Simulation summary

crystal, symmetry, case, method, remark, result, observed
Ge₂Cd₂STe₃, P4/mmm, -, SevenNet-0 (machine-learned potential), -, formation energy -0.24 eV per atom, -
Na₃Ba₃Sb₂Bi, P6̄2m, strained +3.6% in shear between [112̄0] and [0001], BLYP, -, hole mass (harmonic mean over directions) 0.250 m_e; energy relative to the unstrained cell 2.805 meV/atom; shear stress 0.652 GPa, -
SrCu, Pm-3m, -, HSE06 hybrid DFT, -, volume 28.2 Å³ per atom, -
RuNiAl₂, P4/mmm, +3% equibiaxial strain in (100), HSE06 hybrid DFT, -, calculated band gap 0.00 eV, -
LiTlTiF6, P312, -, EV93, -, mean electronic relative permittivity 2.448; long-wavelength refractive index (mean over directions) 1.565; birefringence (extraordinary less ordinary index) 0.042, -
Eu₂HgSeTe₂, I4/mmm, -, DFT (PBEsol), -, formation energy -1.16 eV per atom, -
ScCuV2O7, C2, -, DFT (PBEsol), doubtful: it relaxed to a cell whose proportions differ from the given one's by over 8%, volume 12.3 Å³ per atom, -
Ga₂S₂Te, I4₁md, -3% equibiaxial strain in (110), r2SCAN meta-GGA, -, volume 24.9 Å³ per atom, -
Ta₃ZnN, Cmcm, under an applied pressure of 4 GPa, r2SCAN meta-GGA, -, lattice constant a 3.153 Å; lattice constant b 10.69 Å; lattice constant c 8.265 Å; density 14.84 g/cm³; mean distance to the nearest neighbour 2.248 Å; shortest distance from Zn to its first shell of neighbours 2.609 Å, -
Mg₂RuH₆, Fm3̄m, under an applied pressure of 12 GPa, DD-RSH-CAM, "doubtful: the k-points may have missed a band edge, or a crossing of bands", calculated band gap 5.20 eV, -
ZrTi₂MoN₄, R3m, -, r2SCAN meta-GGA, "doubtful: the average over energy may be far from the value at the Fermi level itself, and can even change the other way", density of states within about 0.2 eV of the Fermi level 0.440 states/eV per atom, -
Hg₅Se₄Te, P3m1, uniaxially strained by -1.5% along [0001], BEEF-vdW, -, "energy relative to the unstrained cell 1.123 meV/atom; uniaxial stress, positive in tension -0.710 GPa", -
Ba4Zr3S10, I4/mmm, "+3% uniaxial strain along [110], other dimensions held", r²SCAN+SOC, -, "energy relative to the unstrained cell 8.144 meV/atom; uniaxial stress, positive in tension 3.180 GPa", -
Ga₃B₅N₆Sb₂, Pm, under an applied pressure of 5 GPa, PET-MAD-S 1.6 (machine-learned potential), doubtful: it relaxed to a cell whose proportions differ from the given one's by over 8%, volume 12.3 Å³ per atom, -
Cu₁₀AlIn, P6̄2m, -, r2SCAN meta-GGA, -, density of states within about 0.4 eV of the Fermi level 0.270 states/eV per atom, -
LiH₃O₂, C2/m, +0.75% equibiaxial strain in (001), HSE06+BSE, -, binding energy of the lowest direct exciton 1.302 eV; energy of the lowest bright exciton 5.732 eV; refractive index at 589 nm with excitons 1.576, "unstrained LiH3O2 (monoclinic, C2/m): refractive index 1.46 (at 589 nm, least principal value, 298 K)"
Ag₂FeSnS₄, Fmm2, -1% equibiaxial strain in (001), HSEsol, -, largest spin moment on one atom 3.409 μB, -
CoPdS₃, R3c, -, r2SCAN meta-GGA, -, formation energy -0.34 eV per atom, -
La₃Sb₂Te, P3̄m1, -, TPSS, -, density of states within about 0.2 eV of the Fermi level 0.369 states/eV per atom, -
GeSi₅C₆, P4̄m2, fixed SnSi₅C₆ cell, HSE06 hybrid DFT, -, calculated smallest direct gap 2.302 eV, -
Ba₂SrBr₆, P6̄2m, -, SevenNet-l3i5 (machine-learned potential), -, formation energy -2.29 eV per atom, -
TiPt₂S₂Se₄, P3̄m1, "+2% (0001) biaxial strain, out-of-plane dimension fixed", LAK, -, density of states within about 0.2 eV of the Fermi level 0.275 states/eV per atom, -
CoAgCu₂, P2/m, -, DFT-LDA, -, formation energy 0.31 eV per atom, -
Li₂CrF₄, C2/m, -, PBEsol+DMFT, -, largest lasting moment of a d shell in the paramagnet 3.917 μB; largest instantaneous moment of a d shell 3.946 μB, -